DFT results

Task: estimate the DFT-LDA result for Ba substituting for Y in LaYO3 (P-3m1) (16.7% Ba).
Answer: net spin moment of the cell 1 μB and largest spin moment on one atom 0.119 μB

Q: What does GGA-PBE give for substitutional aluminum on the germanium site in Ge3 N4 (I-43d, #220) (sublattice concentration 1/12)?
A: The net spin moment of the cell is 1 μB and the largest spin moment on one atom is 0.033 μB.

Task: estimate the GGA-PBE result for substitutional niobium on the titanium site (site 1 of 2) in O8 Ti3 Zr1 (C222, #21) (sublattice concentration 1/9) (remark: doubtful).
Answer: net spin moment of the cell 0.333 μB and largest spin moment on one atom 0.049 μB

Q: What does PBE+D3(BJ) give for substitutional arsenic on the selenium site in Ga4 S3 Se1 (P3m1, #156) (-2.4% biaxial strain in the (0001) plane, 1/4 doping) (remark: doubtful: the moment doesn't fit the electron count, so bands are partly filled on this k-mesh)?
A: The net spin moment of the cell is 0.556 μB and the largest spin moment on one atom is 0.145 μB.